Simulation summary

PBEsol on HSE06 geometries predicts that a Lu atom occupying a Hf lattice site in monoclinic hafnium oxide (charge +1, spin 1, about C1 symmetry, nucleus: O with 3 Hf at 2.04 to 2.17 Å, 2.72 Å from the atom with the most spin) (remark: a lower, rearranged state exists) has an isotropic ¹⁷O hyperfine coupling a of -3.85 MHz, an axial ¹⁷O hyperfine coupling b (A∥ = a + 2b) of -6.77 MHz, a quadrupole coupling eQVzz/h of ¹⁷O of -1.30 MHz and a net spin on the atom (in its Voronoi cell) of 0.099 electrons.